Simulation summary

According to DFT-PBEsol, ScInAlN3 in P3m1 has an energy of formation of -1.0 eV/atom.
At the DFT-PBEsol level, ZnAlLi2 in Pmma, #51 (2/2 superlattice) shows an energy of formation of -0.2 eV/atom.
According to DFT-PBEsol, ordered Ga0.5In0.5N in R-3m, #166 has an energy of formation of 0.0 eV/atom.
At the PET-OMAD-S (machine-learned potential) level, NbHfC2 in I41/amd, #141 shows an energy of formation of -0.9 eV/atom.
According to SevenNet-l3i5 (machine-learned potential), CuPt2 in P-3m1, #164 has an energy of formation of -0.1 eV/atom.
According to SCAN, Sr3Al2Si2 in Immm (remark: doubtful: it includes the strain energy of another functional's geometry) has an energy of formation of -0.5 eV/atom.
At the DFT (r2SCAN) level, A15 Ti3Sb (remark: doubtful: it includes the strain energy of another functional's geometry) shows an energy of formation of -0.4 eV/atom.
According to PET-MAD-S 1.6 (machine-learned potential), MoTiN2 in Imm2, #44 has an energy of formation of -1.2 eV/atom.